Computed values

crystal  case  method  remark  result
Ru(0001) fully covered with fcc-site H  C atom (in C4HF6; bonded to 3 F and C) of reacted hexafluorobutadiene (turned into C4HF6 (with H from the slab, on Ru)), adsorbate coverage of 0.99 per nm²  RPBE ΔSCF on r2SCAN+rVV10 geometries  not checked against measurements; other products may be lower  E_B(C 1s) + Φ(adsorbate-free surface) − E_B(C 1s, C bonded to 2 F and C in C4F6 gas) 0.12 eV
α-cristobalite SiO2(101) surface with 4.9 single silanol groups per nm²  C atom (in C3H8Si; bonded to 2 H and Si) of the adsorbed product of the step O-SiMe3* + H → O-SiMe2(CH2)* + H2 (earlier: SiMe3(NMe2) binds at O-H and loses NMe2 as HNMe2), adsorbate coverage of 0.61 per nm²  r2SCAN ΔSCF on r2SCAN+rVV10 geometries  not checked against measurements; the product may have lower forms; less sure, as electrons probably drifted into a level that the hole pulls down; about the mean of a spin-split line  XPS chemical shift of C 1s with respect to C bonded to 3 H and one Si in gaseous (dimethylamino)trimethylsilane 0.57 eV; final-state (relaxation) part of the C 1s binding-energy shift vs C bound to 3 H and one Si in gaseous (dimethylamino)trimethylsilane -0.74 eV
amorphous Al2O3 with 7.2 F atoms/nm²  C atom (bonded to 3 H and In, and to Al of the surface) of intact adsorbed InMe3, adsorbate coverage of 0.90 per nm²  HSE06 ΔSCF on r2SCAN+rVV10 geometries  not checked against measurements; one small patch, and a learned potential made the glass; the surface is metastable, as it has a lower form; at best metastable, as a reacted form is lower; a bond of the surface opens  C 1s BE shift relative to C coordinated to 3 H and one In in trimethylindium (TMI) vapor 1.10 eV
(0001) surface of β-Si3N4 with NH2 and NH coverages of 6.0 and 6.0 nm⁻²  C atom (in C7H9Ru; bonded to 2 H and 2 C) of the adsorbed product of the step N-H* + Ru(EtCp)2 → N-Ru(EtCp)* + EtCpH, adsorbate coverage of 0.67 per nm²  HSE06 ΔSCF on r2SCAN+rVV10 geometries  not checked against measurements; the product may have lower forms  core-level C 1s binding-energy shift (relative to C bonded to 2 H and 2 C in gaseous Ru(EtCp)2) -1.02 eV
hydroxylated β-Ga2O3(010) (5.8 terminal OH/nm², 5.8 bridging OH/nm²)  C atom (in C6H6N; bonded to H and 2 C; one of 5 alike) of the adsorbed product of the step OH* + aniline → NHPh* + H2O, adsorbate coverage of 0.73 per nm²  HSE06 ΔSCF on r2SCAN+rVV10 geometries  not checked against measurements; the product may have lower forms  core-level C 1s binding-energy shift (relative to C bonded to H and 2 C in gaseous aniline, 1.39 and 1.40 Å from its heavy neighbours) -1.14 eV
SiO2 on diamond(111)  C atom (bonded to 1 H at 1.08 Å and 3 C at 1.52 to 1.53 Å; 0.8 Å into the diamond from the interface) in a stack  HSE06 ΔSCF  atoms' shifts narrowly missed their lab check; one small model of the interface  core-level C 1s binding-energy shift (relative to the mean line inside the diamond) -0.61 eV
pristine Cu(100)  C atom (bonded to H and 2 C, and to Cu of the surface; one of 3 alike) of intact adsorbed pyridine, adsorbate coverage of 0.99 per nm²  r2SCAN ΔSCF on r2SCAN+rVV10 geometries  not checked against measurements  core-level C 1s binding-energy shift (relative to C bonded to H and 2 C in gaseous pyridine, 1.39 and 1.39 Å from its heavy neighbours, after adding the adsorbate-free surface's work function) -2.13 eV; initial-state part of the C 1s shift (relative to C bonded to H and 2 C in gaseous pyridine, 1.39 and 1.39 Å from its heavy neighbours, after adding the adsorbate-free surface's work function) 1.33 eV; final-state (screening) part of the C 1s shift (relative to C bonded to H and 2 C in gaseous pyridine, 1.39 and 1.39 Å from its heavy neighbours, after adding the adsorbate-free surface's work function) -3.46 eV
AlN(10-10) with coadsorbed NH2 and H, one on each first-layer Al and N atom, respectively  C atom (in C4H10Al; bonded to 3 H and C; one of 2 alike) of the adsorbed product of the step N-H* + AlEt3 → N-AlEt2* + C2H6, adsorbate coverage of 1.08 per nm²  HSE06 ΔSCF on r2SCAN+rVV10 geometries  not checked against measurements; the product may have lower forms  C 1s CLS (zero at C attached to 3 H and C in gas-phase AlEt3) -1.39 eV
Si0.5Ge0.5(100)-2×1 with 1 ML of H (one on every dimer atom)  C atom (in C12H15Ru; bonded to H, 2 C and Ru; one of 7 alike) of reacted (benzene)(1,3-cyclohexadiene)ruthenium (turned into C12H15Ru (with H from the slab, on Si)), adsorbate coverage of 0.82 per nm²  r2SCAN ΔSCF on r2SCAN+rVV10 geometries  not checked against measurements; one random arrangement of the alloy; other products may be lower  core-level C 1s binding-energy shift (relative to C bonded to H, 2 C and Ru in gaseous Ru(C6H6)(chd), 1.42, 1.43 and 2.13 Å from its heavy neighbours) -0.34 eV; initial-state part of the C 1s shift (relative to C bonded to H, 2 C and Ru in gaseous Ru(C6H6)(chd), 1.42, 1.43 and 2.13 Å from its heavy neighbours) 1.31 eV; final-state (screening) part of the C 1s shift (relative to C bonded to H, 2 C and Ru in gaseous Ru(C6H6)(chd), 1.42, 1.43 and 2.13 Å from its heavy neighbours) -1.65 eV
bare TiN(100)  C atom (bonded to 2 O, and to N of the surface) of intact adsorbed CO2, coverage 0.86 per nm²  RPBE ΔSCF on r2SCAN+rVV10 geometries  not checked against measurements  ΔBE(C 1s) vs. C bonded to 2 O in gas-phase CO2, after adding the work function Φ of the adsorbate-free surface -6.66 eV
bare wurtzite ZnO(10-10) surface  C atom (in C3H8N; bonded to 2 H, N and C) of the adsorbed product of the step Hf(NEtMe)4 → Hf(NEtMe)3* + NEtMe*, adsorbate coverage of 0.75 per nm²  PBEsol ΔSCF on r2SCAN+rVV10 geometries  not checked against measurements; the product may have lower forms  C 1s core-level shift with respect to C bound to 2 H, N and C in gaseous TEMAH -0.67 eV
clean, distorted cubic TaN(100) surface  C atom (in C6H15NSi; bonded to 3 H and C; one of 4 alike) of reacted SiH3(NiPr2) (split into C6H16NSi (on N and Ta) and H (on Ta)), adsorbate coverage of 0.65 per nm²  RPBE ΔSCF on r2SCAN+rVV10 geometries  not checked against measurements; the thin slab distorts; the surface is metastable, as it has a lower form; the slab is probably too thin, so it may be 0.4 eV off; other products may be lower; the hole is probably overscreened in this small cell  E_B(C 1s) + Φ(adsorbate-free surface) − E_B(C 1s, C bonded to 3 H and C in SiH3(NiPr2) gas) -1.33 eV
bare W(110)  C atom (bonded to 3 H and O) of intact adsorbed MeOH, coverage 0.88 per nm²  r2SCAN ΔSCF on r2SCAN+rVV10 geometries  not checked against measurements  core-level C 1s binding-energy shift (relative to C bonded to 3 H and O in gaseous MeOH, after adding the adsorbate-free surface's work function) -1.01 eV; initial-state part of the C 1s shift (relative to C bonded to 3 H and O in gaseous MeOH, after adding the adsorbate-free surface's work function) 1.69 eV; final-state (screening) part of the C 1s shift (relative to C bonded to 3 H and O in gaseous MeOH, after adding the adsorbate-free surface's work function) -2.70 eV
O-covered Mo(110) (0.50 ML, threefold sites, 2×1)  C atom (bonded to 3 F and C; one of 2 alike) of intact adsorbed hexafluoroacetylacetone (enol), adsorbate coverage of 0.89 per nm²  PBEsol ΔSCF on r2SCAN+rVV10 geometries  not checked against measurements; at best metastable, as a reacted form is lower  core-level C 1s binding-energy shift (relative to C bonded to 3 F and C in gaseous Hhfac, 1.34, 1.34, 1.34 and 1.52 Å from its heavy neighbours, after adding the adsorbate-free surface's work function) -2.25 eV
hydroxylated (0001) surface of hexagonal La2O3 with 10.0 OH groups per nm²  C atom (in C4H12HfN2; bonded to 3 H and N; one of 4 alike) of the adsorbed product of the step O-H* + O-Hf(NMe2)3* → (O)2Hf(NMe2)2* + HNMe2 (earlier: Hf(NMe2)4 binds at O-H and loses NMe2 as HNMe2), adsorbate coverage of 0.83 per nm²  HSE06 ΔSCF on r2SCAN+rVV10 geometries  not checked against measurements; one of several forms of this termination; the surface is metastable, as it has a lower form; the product may have lower forms; a little less sure, as it converged slowly  C 1s binding energy shift relative to C bonded to 3 H and one N in gas-phase TDMAH -1.63 eV
bare, unpassivated (-111) surface of the monoclinic polymorph of HfO2  C atom (bonded to 2 O, and to O and Hf of the surface) of intact adsorbed CO2, adsorbate coverage of 0.76 per nm²  HSE06 ΔSCF on r2SCAN+rVV10 geometries  not checked against measurements; less sure, as electrons probably drifted into a level that the hole pulls down  C 1s XPS peak shift in binding energy, referenced to C with 2 bonded O neighbours in CO2 vapour -2.80 eV